Computed values

NiGe2SeTe2 (I4/mmm) / DFT (PBEsol) (remark: not the ground state; doubtful) / mean density of states in a window of roughly ±0.2 eV centred on E_F: 0.520 states/eV per atom / polycrystalline shear modulus in the Voigt-Reuss-Hill approximation: 38.43 GPa / Young's modulus (Voigt–Reuss–Hill average): 96.44 GPa / elastic stiffness constant C11: 108.5 GPa / elastic stiffness constant C12: 62.51 GPa / elastic stiffness constant C13: 15.56 GPa
In4GaB2As7 (Imm2) / DFT (PBEsol) / formation energy per atom: 0.02 eV per atom
MgPbZn2Te4 (Amm2) / PET-MAD-S 1.6 (machine-learned potential) (remark: without LO-TO splitting) / highest optical phonon frequency at Γ: 259 cm-1
InFeB2O6 (R-3), magnetic ordering: 120° spiral / LDA+U / max. atomic spin moment m_s: 3.958 Bohr magnetons / energy referenced to the calculation started from parallel spins: -15.61 meV per Fe atom